{"compound": "Ir1 La3 Pt2(100) surface", "space_group": "#12", "system": "6.9 Å thin film", "method": "PBEsol", "remark": "doubtful", "DOS within ~0.2 eV of EF [states/eV per atom]": 0.759}
{"compound": "Nb1 Ni2 Pt6(100) surface", "space_group": "#12", "system": "16.5 Å thin film", "method": "PBEsol", "DOS within ~0.2 eV of EF [states/eV per atom]": 0.939}